Sc<sub>5</sub>AlN<sub>6</sub> (P31m) / PBE / electron effective mass m*: 0.48 m0
CaSn (Cmcm) / LDA / N(E) within ~0.2 eV of E<sub>F</sub>: 0.500 states/eV per atom
Pb<sub>3</sub>Se<sub>2</sub>Te (C2/m) / PBE / cell length a: 7.780 Å / b-axis lattice constant: 13.43 Å / cell length c: 4.470 Å
Cs<sub>2</sub>CdHgCl<sub>6</sub> (Fm-3m) / RPBE / E<sub>form</sub>: -1.63 eV/atom
CaC2-type LuC2 (I4/mmm), (100) surface, 5.3 Å film / revPBE+D3(BJ) / N(E) within ~0.2 eV of E<sub>F</sub>: 0.314 states/eV per atom
Sb<sub>3</sub>GaSe<sub>3</sub>STe<sub>2</sub> (Cm) / LDA (remark: doubtful: it includes the strain energy of another functional's geometry) / E<sub>form</sub>: -0.22 eV/atom
LuTaO<sub>4</sub> (P2/c) / PBE / Lu–neighbour distance averaged over the 8 closest atoms: 2.454 Å
ordered Sn<sub>0.125</sub>Ge<sub>0.625</sub>Si<sub>0.25</sub> (Cm), In substituting for Ge (InGe) (site 2 of 3), 20% In doping / rSCAN / N(E) within ~0.4 eV of E<sub>F</sub>: 0.311 states/eV per atom
IrCoNiCu (Pmm2) / PET-OMat-S (machine-learned potential) / V/N: 12.0 Å3/atom
Pb, film, in (0001) orientation,, thickness ≈ 12 Å / PBE / cell length a: 3.539 Å / average nearest-neighbor distance ⟨d<sub>NN</sub>⟩: 3.442 Å / vertical height h between the lowest and highest atoms: 8.705 Å
CsCl-type TiRu, (110) slab, 10.8 Å thick / r2SCAN+rVV10 / N(E) within ~0.2 eV of E<sub>F</sub>: 0.614 states/eV per atom
Sc<sub>2</sub>In<sub>2</sub>GaN<sub>5</sub> (R3m), neutral N interstitial (N<sub>i</sub>), 30-atom supercell, referenced to the pure elements / PBE (remark: doubtful: it includes the strain energy of another functional's geometry) / formation energy: 3.47 eV
alpha-Li<sub>2</sub>O, (110) slab, 11.5 Å thick / PW91 / electron affinity: 1.47 eV
Cs4SnS4 (P-43m) / PET-OMAD-S (machine-learned potential) / E<sub>form</sub>: -1.03 eV/atom
Li<sub>7</sub>Sn<sub>2</sub> (Cmmm), Cd substituting for Sn (CdSn) (next to 14 Li), 1/8 substitution / r²SCAN / energy of substitution: 1.61 eV
V<sub>2</sub>O<sub>2</sub>ClBr (Pmm2), nanosheet, layer count 2 / PBE+D3(BJ) (remark: doubtful) / electron work function: 4.91 eV